First-principles data

* AuC<sub>6</sub>F<sub>5</sub> [#63]: optPBE-vdW calculated smallest direct gap 2.649 eV
* Mn2Co2Pd2GaAl [P-4m2]: HSE03 net moment 1.4 μB/atom
* RhZrLiSi [#216]: PBEsol mean electron mass 0.45 m_e
* Ag<sub>5</sub>Pd<sub>4</sub> [#12], (001) biaxial strain, ε = -1.5%: r2SCAN longest distance from Ag to its first shell of neighbours 2.879 Å, strain normal to the (001) plane 1.845 %